Q: What does GGA-PBE give for a two-dimensional crystal of BrC₂IY₂ (+3% in-plane uniaxial strain perpendicular to the shortest lattice vector) (remark: doubtful)?
A: The work function φ is 4.65 eV.

Q: What does GGA-PBEsol give for a two-dimensional crystal of STa₂Te₃ (lattice fixed to that of Mo₂Te₃S) (remark: doubtful)?
A: The work function φ is 4.95 eV.

Task: estimate the GGA-PBEsol result for a sheet of CoBr2 (-1.5% biaxial strain in its plane).
Answer: work function φ 5.65 eV

Q: What does HSE give for a two-dimensional crystal of NbS₄Ta (remark: doubtful: this k-mesh is coarse for a metal)?
A: The work function φ is 6.15 eV.

Q: What does r²SCAN give for a two-dimensional crystal of S₆TaTiZr?
A: The work function φ is 5.45 eV.

Q: What does GGA-PBEsol give for a two-dimensional crystal of GaGeSbTe₄ (remark: doubtful)?
A: The work function φ is 4.99 eV.

Q: What does HSE give for a sheet of WTe2 (remark: doubtful: this k-mesh is coarse for a metal)?
A: The work function φ is 4.58 eV.

Task: estimate the AM05 result for a sheet of Pt3Se4Te2 (-1% biaxial strain in its plane) (remark: doubtful).
Answer: work function φ 4.69 eV

Q: What does GGA-PBEsol give for a two-dimensional crystal of NbTe₄W?
A: The work function φ is 5.00 eV.

Q: What does GGA-PBEsol give for a sheet of CuO (on the lattice of SnO)?
A: The work function φ is 4.84 eV.

Task: estimate the rev-vdW-DF2 result for a two-dimensional crystal of MoPtSeTe₃ (remark: doubtful).
Answer: work function φ 4.28 eV

Task: estimate the SCAN result for a two-dimensional crystal of HfNbSe₄ (+1% in-plane uniaxial strain perpendicular to the shortest lattice vector).
Answer: work function φ 5.07 eV